r²SCAN+rVV10//rev-vdW-DF2 run on elementary step CH3C* → CH2C* + H* at the N/Ti-terminated (100) surface of TiN (remark: not checked against measurements) finished: reaction energy for separately adsorbed reactants and products = 0.47 eV